When MnCo2Sn3 [Cmmm, No. 65] is calculated with r²SCAN, the longest distance from Sn to its first shell of neighbours is 3.190 Å. When AuAgIn4 [P4/mmm, No. 123] is calculated with PET-OMAD-S (machine-learned potential), the volume is 23.4 Å³/atom. We ran r²SCAN on In2Al2GaSb4As [Imm2] and found that its density is 5.033 g/cm³, its mean distance to the nearest neighbour is 2.641 Å, its lattice constant a is 4.400 Å, its lattice constant b is 22.03 Å, its lattice constant c is 6.232 Å and its mean distance from the Sb site to its 4 nearest neighbours is 2.723 Å. When Al2BP2As [P3m1] is calculated with PET-MAD-S 1.6+D3(BJ) (machine-learned potential), the elastic constant C44 is 54.51 GPa, the Poisson's ratio (Hill average) is 0.235, the Vickers hardness (empirical estimate) is 9.209 GPa, the longitudinal speed of sound in a polycrystal is 7.554 km/s, the transverse speed of sound in a polycrystal is 4.447 km/s and the elastic Debye temperature is 558.9 K. We ran r²SCAN on Ti3ReNi2 [P4/mmm, No. 123] (+1.5% uniaxial strain along [100]) and found that its volume is 14.0 Å³/atom. When NbNiCu2 [Pmmn] is calculated with BLYP (remark: doubtful: it includes the strain energy of another functional's geometry), the energy of formation is -0.01 eV/atom. We ran r²SCAN on CaLaPt2Zn2 [P-3m1, No. 164] (on the lattice of SrLaPt2Zn2) and found that its lowest optical phonon at the zone centre (negative if imaginary) is 48.20 cm⁻¹. When In2GaAlO6 [P-6m2] (at 20 GPa) is calculated with GGA-PBEsol, the lowest optical phonon at the zone centre (negative if imaginary) is 91.33 cm⁻¹. We ran DD-r2SCANH on Al2CO [P-4m2] and found that its calculated band gap is 2.52 eV. When Ba5CaGa2O2 [I4/mmm, No. 139] is calculated with vdW-DF3-opt1 (remark: doubtful: the cell and its end members may not have kept one structure), the energy of mixing from Ca3GaO and Ba3GaO in the Pm-3m structure is 18.17 meV/atom. We ran GGA-PBEsol on LuBiO3 [R3c] and found that its static permittivity is 41.3. We ran GGA-PBEsol on CsRbV2N4 [F-43m, No. 216] (+2% uniaxial strain along [110], other dimensions held) (remark: without LO-TO splitting) and found that its top optical phonon is 1024 cm-1.